Pt₄PdSb₂ [P4/mmm] / r2SCAN+rVV10 / compression modulus 190 GPa
MnMo₅ [P4/mmm] / DFT-r2SCAN / compression modulus 222 GPa
GaAu₃Ag₂ [C2/c] / DFT-r2SCAN / compression modulus 120 GPa
Cu₃CoMg₄ [Pmm2] / DFT-r2SCAN / compression modulus 68 GPa
antiperovskite SnY₃C / DFT-r2SCAN / compression modulus 87 GPa
germanium(II) sulfide (GeS) [Cmcm] / r2SCAN+rVV10 / compression modulus 29 GPa; vs expt.: GeS (alpha-SnS type, Pnma): bulk modulus 40.7 GPa
AlGeO₂ [R-3m] / DFT-r2SCAN / compression modulus 163 GPa
Mn₂ZnSe₄ [Fd-3m] / DFT-r2SCAN / compression modulus 68 GPa